Crystal  Symmetry  Case  Functional  Remark  Workfunction [eV]
ZrSi  -  (010) surface slab, approximately 10 Å thick, with Hf on the outermost Zr sites  DFT (PBE)  doubtful  3.54
ZrPtSi  #216  (1 1 0)-oriented surface, slab thickness = 4.3 Å  DFT (LDA)  -  3.90